Calculated properties

crystal, space group, case, functional, remark, result
intermetallic PtAl, P2_13, "free-standing (100) slab, 1.22 nm thick,, 10-atomic-layer slab, both sides Al/Pt-terminated and cleaved 0.92 Å above the next Al/Pt plane, top side covered by an ordered Cl overlayer (4.2 atoms nm⁻²), at 300 K, current parallel to the more conductive in-plane <100> axis", PBEsol + non-self-consistent spin-orbit coupling on rescaled r2SCAN geometries, not checked against measurements, G_ball/W 3.97 G₀/nm; G_ballistic/A 0.253 ×10¹⁵ S/m²; ratio of ballistic conductance per cross-sectional area to that of the bulk 1.28; σ/σ_bulk in the constant relaxation time approximation with τ = τ_bulk 1.07; ballistic conductance normalised by that of the bare film for the same transport direction 0.854
amorphous Ga-Zn-O with Ga:Zn = 1:2, -, "O atom (bonded to 1 Ga and 3 Zn; 3.37 Å from the defect) at an O vacancy (charge 0; the missing O was bonded to 2 Ga and 1 Zn; nearest metals Zn at 1.5 Å, Ga at 1.9 Å, Ga at 2.4 Å, Zn at 3.2 Å and Zn at 3.4 Å)", r²SCAN, not checked against measurements; a learned potential made the glass; with the core hole its sign may differ, "ΔE_B(O 1s, initial state) with respect to the pristine-film O average 0.45 eV; O 1s binding energy shift without final-state effects, relative to the same atom in the absence of the defect 0.20 eV"
hafnium boride (HfB2), P6/mmm, C bound to the Hf vacancy, r²SCAN, not checked against measurements, log10 of the vacancy-to-host-atom ratio at which half of the carbon is trapped at 100 °C -17.5; log10 of the vacancy-to-host-atom ratio at which half of the carbon is trapped at 400 °C -10.4; log10 of the vacancy-to-host-atom ratio at which half of the carbon is trapped at 800 °C -7.1
bare β-Mo2N(001), -, "ordered monolayer of the carboxylic acid C13H26O2 (R-COOH → RCOO* + ½ H2, R = dodecyl), 5.54 molecules per nm², 1 per cell", r2SCAN+rVV10 on rev-vdW-DF2 geometries, this kind of calculation missed its lab check; r2SCAN+rVV10's magnetism here may be an artefact; such changes were mostly too negative, work function change upon coating -0.90 eV
intermetallic NiAl, Pm-3m, nickel-site osmium, r²SCAN, not checked against measurements, "Os impurity formation energy, referenced to bulk Os and bulk Ni 0.48 eV"
amorphous In-Ga-O with In:Ga = 2:1, -, "O atom (neighbours In at 2.06 Å (which has 6 O), In at 2.11 Å (5 O), In at 2.13 Å (7 O)), defect-free, melt-quenched sample 3, broadened by 1 eV, energy scale aligned to the experimental peak of ZnO", r2SCAN with a full core hole, not checked against measurements; a learned potential made the glass, "σ_peak (O K-edge absorption, 1st of 2 peaks) 1.01 Mb; O K-edge XAS peak cross-section (peak 2 of 2) 0.85 Mb"
protonolysis reaction TaF4I(g) + HI(g) → TaF3I2(g) + HF(g), -, -, r2SCAN-D4//ωB97X-D3(BJ), the same calculation in ωB97M-V missed its lab check on activation energies; the saddle lies below the separated products, activation enthalpy at 298 K relative to the separated reactants on the singlet surface 23.1 kJ mol⁻¹
interstitial H at the coincidence interface of tetragonal MoSi2(110) with β-Si3N4(0001), -, "solute coverage 1 atom per 0.53 nm², 3:1 coincidence cell, 29.9° rotation, Si3N4 strained 3.1% and 2.8%", RPBE, "not checked against measurements; an idealized interface, with no sites tried inside the Si3N4", "ΔE_seg for the preferred segregation site, vs an interstitial site in bulk MoSi2 (<0 = bound) -1.81 eV"
clean GaN(10-10) surface, -, "ordered monolayer of the carboxylic acid C7HF5O2 (R-COOH → RCOO* + H*, R = pentafluorophenyl, H* on a surface anion), molecular coverage 3.04 nm⁻², 1 per periodic cell", rev-vdW-DF2, not checked against measurements, "ΔE_rxn per molecule (vs uncoated surface + gas, negative if favourable) -3.78 eV; reaction energy per unit area relative to the uncoated surface and gas-phase molecules (negative = favorable) -11.5 eV/nm²"
c-BN, -, "pair made of nitrogen-site carbon and nitrogen-site carbon, charge -1, spin 1/2, about C2v symmetry, nucleus: B with 4 N at 1.55 to 1.57 Å, 3.05 Å from the atom with the most spin, mean of 4 alike", PBEsol on HSE06 geometries, -, isotropic ¹¹B hyperfine coupling constant 0.95 MHz; axial part b of the boron-11 hyperfine tensor (where A∥ = a + 2b) 0.72 MHz; ¹¹B quadrupolar coupling constant C_Q -0.14 MHz; N↑ − N↓ in the atom's Voronoi cell 0.004 electrons
N grain boundary diffusion along the Σ9 (221)[1-10] symmetric tilt boundary in fcc Cu, -, -, RPBE, the same calculation in r2SCAN missed its lab check, "relative energy of substitutional N, referenced to the most stable N state there 0.34 eV; relative energy of interstitial N, referenced to the most stable N state there 0.00 eV"
a free-standing (001) film of 6 cation layers cut from polar orthorhombic (Pca21) HfO2, -, "polar axis c, with 2 H2O taken up on each face per 26 Å² cell, faces named by its polarization as cut", LDA on r2SCAN+rVV10 geometries, "not checked against measurements; the film left that phase as it relaxed, and what it became depends on the search", "surface excess energy per unit area relative to the parent crystal and gaseous H2O at 0 K, averaged over both sides -0.605 J/m^2; relative energy ΔE taking the bulk m-phase (P21/c) and isolated H2O at 0 K as zero -116.2 meV per cation"